crystal  symmetry  system  functional  remark  result
metallic rhodium  Fm3̄m  free-standing 0.76 nm thick (100) film, 4 atomic layers, with 6.9 N atoms/nm² adsorbed in an ordered layer on the top face  RPBE on rescaled r2SCAN geometries  this method missed its lab check on elements' work functions  work function (mean of the top and bottom faces) 5.07 eV
tantalum mononitride  P6̄m2  free-standing 1.07 nm diameter [0001] nanowire, 24 atoms per repeat, as Ta12N12  DFT-r2SCAN  this method missed its lab check on elements' work functions; magnetic here, unlike the bulk, perhaps spuriously  work function 4.39 eV
tungsten  Im3̄m  free-standing 0.76 nm diameter [100] nanowire, 9 atoms per repeat  PBEsol on rescaled r2SCAN geometries  this method missed its lab check on elements' work functions  work function 4.35 eV
CO adlayer on the Mo/N-terminated β-Mo₂N(001) surface  -  1.08 nm² cell  rev-vdW-DF2  -  work function (9.3 per nm²) 5.61 eV; mean Bader charge per adsorbate (9.3 per nm²) -0.27 e; work function (11.1 per nm²) 5.65 eV; mean Bader charge per adsorbate (11.1 per nm²) -0.25 e; work function (12.0 per nm²) 5.87 eV; mean Bader charge per adsorbate (12.0 per nm²) -0.36 e
IrAl  Pm3̄m  free-standing 1.06 nm thick (110) film, 5 atomic layers, with 7.9 O atoms/nm² adsorbed in an ordered layer on the top face  DFT-r2SCAN  this method missed its lab check on elements' work functions  work function (mean of the top and bottom faces) 5.48 eV
Ga adatom on free-standing DV-graphene with 4 rim C atoms exchanged for O  -  where it lands, in a periodic sheet of 70 atoms  r2SCAN+rVV10  -  work function (on the atom's side) 3.50 eV
NH-covered Ni(111)  -  0.85 nm² cell  rev-vdW-DF2  the surface itself rearranges  work function (11.8 per nm²) 3.00 eV; mean Bader charge per adsorbate (11.8 per nm²) -0.63 e; work function (13.0 per nm²) 2.56 eV; mean Bader charge per adsorbate (13.0 per nm²) -0.60 e; work function (14.2 per nm²) 2.43 eV; mean Bader charge per adsorbate (14.2 per nm²) -0.59 e
ZrN  Fm-3m  free-standing 1.19 nm thick (111) film, 9 atomic layers, both faces Zr-terminated  RPBE on rescaled r2SCAN geometries  this method missed its lab check on elements' work functions  work function 4.09 eV
overlayer of N(CH₃)₂ species on the ScSi(010) slab terminated by both Sc and Si atoms (bulk axes c < a < b)  -  1.16 nm² cell  rev-vdW-DF2  the surface itself rearranges; a forced packing, past saturation; the program warned about an electronic state  work function (6.9 per nm²) 3.34 eV; mean Bader charge per adsorbate (6.9 per nm²) -0.64 e
HCOO-covered Mo(110)  -  1.12 nm² cell  rev-vdW-DF2  lies above a mixture of thinner and denser layers in rev-vdW-DF2  work function (5.3 per nm²) 4.03 eV; mean Bader charge per adsorbate (5.3 per nm²) -1.04 e; work function (8.9 per nm²) 5.03 eV; mean Bader charge per adsorbate (8.9 per nm²) -0.75 e
copper  Fm3̄m  free-standing 3.1 nm thick (111) film, 15 atomic layers  PBEsol on rescaled r2SCAN geometries  this method missed its lab check on elements' work functions  work function 4.92 eV
molybdenum disilicide  I4/mmm  free-standing 0.68 nm thick (110) film, 3 atomic layers, with 5.6 O atoms/nm² adsorbed in an ordered layer on the top face  PBEsol on rescaled r2SCAN geometries  this method missed its lab check on elements' work functions  work function (mean of the top and bottom faces) 4.50 eV
ruthenium metal  P6₃/mmc  free-standing 1.17 nm thick (10-10) film, 10 atomic layers, both faces Ru-terminated and cut 0.78 Å above the next layer, with 8.7 N atoms/nm² adsorbed in an ordered layer on the top face  PBEsol on rescaled r2SCAN geometries  this method missed its lab check on elements' work functions  work function (mean of the top and bottom faces) 5.32 eV
overlayer of NH on Si-terminated CoSi₂(111)  -  1.12 nm² cell  rev-vdW-DF2  the surface itself rearranges; lies above a mixture of thinner and denser layers in rev-vdW-DF2  work function (5.4 per nm²) 3.88 eV; mean Bader charge per adsorbate (5.4 per nm²) -1.29 e; work function (8.1 per nm²) 3.61 eV; mean Bader charge per adsorbate (8.1 per nm²) -1.32 e; work function (14.3 per nm²) 3.84 eV; mean Bader charge per adsorbate (14.3 per nm²) -1.38 e
V adatom on a free-standing 1H-NbS₂ monolayer containing a single top-layer S vacancy  -  where it lands from above, in a periodic sheet of 47 atoms  rev-vdW-DF2  -  work function (on the atom's side) 5.71 eV
pseudomorphic Ag overlayer on Ir(111)  -  2 monolayers  r2SCAN+rVV10  -  work function 4.78 eV; shortest distance from the first layer to substrate Ir 2.87 Å; Bader charge per atom of the first layer 0.08 e; magnitude of the top layer's Hirshfeld spin moment per atom 0.00 μB; top layer's d-band centre relative to the Fermi level -4.59 eV
H-covered NiAl(110) at a coverage of 4.3 H atoms/nm², starting from the clean surface  -  0.92 nm² cell  r2SCAN+rVV10  this method missed its lab check on level shifts  work function 4.64 eV; change in work function from the unmodified surface -0.24 eV
an adlayer of Cp on Si-terminated HfSi(210) (axes b < c < a)  -  2.14 nm² cell  rev-vdW-DF2  -  work function (0.5 per nm²) 4.26 eV; mean Bader charge per adsorbate (0.5 per nm²) -0.51 e; work function (0.9 per nm²) 4.14 eV; mean Bader charge per adsorbate (0.9 per nm²) -0.52 e; work function (1.4 per nm²) 4.08 eV; mean Bader charge per adsorbate (1.4 per nm²) -0.53 e
tungsten carbide  P6̄m2  free-standing 1.09 nm diameter [2-1-10] nanowire, 26 atoms per repeat, as W13C13  PBEsol on rescaled r2SCAN geometries  this method missed its lab check on elements' work functions  work function 4.66 eV
an adlayer of CO on Al/Sc-terminated Al3Sc(111)  -  1.16 nm² cell  rev-vdW-DF2  at best metastable in rev-vdW-DF2  work function (0.9 per nm²) 4.65 eV; mean Bader charge per adsorbate (0.9 per nm²) -0.36 e; work function (12.1 per nm²) 5.89 eV; work function (13.8 per nm²) 5.93 eV; mean Bader charge per adsorbate (13.8 per nm²) -0.46 e
pseudomorphic Ta overlayer on Au(111)  -  1 monolayer  r2SCAN+rVV10  -  work function 5.39 eV; shortest distance from the first layer to substrate Au 2.83 Å; Bader charge per atom of the first layer 0.45 e; magnitude of the top layer's Hirshfeld spin moment per atom 0.00 μB; top layer's d-band centre relative to the Fermi level 0.83 eV
an adlayer of atomic F on Si-terminated IrSi(011) (axes b < a < c)  -  1.57 nm² cell  rev-vdW-DF2  the surface itself rearranges; lies above a mixture of thinner and denser layers in rev-vdW-DF2; may be far too high, as forms that rebuild the surface were set aside  work function (10.2 per nm²) 6.97 eV; mean Bader charge per adsorbate (10.2 per nm²) -0.83 e
epitaxial Al film lattice-matched in plane to single-layer WS₂  -  1 monolayer  r2SCAN+rVV10  -  work function 3.67 eV; shortest distance from the first layer to substrate S 2.56 Å; Bader charge per atom of the first layer 0.30 e; magnitude of the top layer's Hirshfeld spin moment per atom 0.00 μB
initially unpassivated silver (100) surface with chlorine adsorbed to an areal density of 6.0 atoms/nm²  -  1.33 nm² cell  RPBE//r2SCAN+rVV10  r2SCAN+rVV10 missed its lab check on level shifts  work function 5.73 eV; change in work function from the unmodified surface 1.68 eV